Simulation summary

| compound | method | interfacial energy [J/m2] |
|---|---|---|
| film of ZrN on BeTe (001) | r2SCAN | 1.03 |
| film of Pt on BP (110) | r2SCAN | -0.0133 |